First-principles data

Within LDA, Mg4La2PtAg in Amm2 is found to have a volume of 22.8 Å³/atom.
Within LDA, Ba2CuO3 in Immm (+1.2% biaxial strain in the (001) plane) is found to have a volume of 16.5 Å³/atom.
Ag<sub>2</sub>CuPO<sub>4</sub> in P1, triclinic (uniaxially strained by +0.8% along [001]) was studied in SevenNet-l3i5 (machine-learned potential), where its volume equals 13.5 Å³/atom.
YAuTe<sub>2</sub> in R-3m, rhombohedral was studied in r2SCAN, where its volume equals 28.8 Å³/atom.
Ag<sub>2</sub>CuTiSe<sub>4</sub> in I-4, tetragonal was studied in PBEsol, where its volume equals 23.6 Å³/atom.
Within HSEsol, MgZr<sub>2</sub>Pt<sub>9</sub> in P4/mmm, tetragonal is found to have a volume of 15.4 Å³/atom.
Mo<sub>3</sub>Pt<sub>2</sub>NiSi<sub>3</sub> in P3m1, trigonal was studied in HSE06, where its volume equals 16.0 Å³/atom.
Rh<sub>4</sub>Fe in R-3m, rhombohedral (pressurized to 4 GPa) was studied in PET-OMat-S (machine-learned potential), where its volume equals 13.2 Å³/atom.
InGaAlAs<sub>3</sub> in P3m1, trigonal was studied in PBEsol, where its volume equals 24.6 Å³/atom.
H<sub>2</sub>V<sub>2</sub>O<sub>5</sub> in C2/m, monoclinic was studied in PET-OMat-S (machine-learned potential), where its volume equals 10.1 Å³/atom.
TaRhCoZn in F-43m, cubic was studied in PBEsol, where its volume equals 13.5 Å³/atom.
Within PET-OMat-S (machine-learned potential), PdNi<sub>3</sub>Ge<sub>2</sub> in P3m1, trigonal is found to have a volume of 13.0 Å³/atom.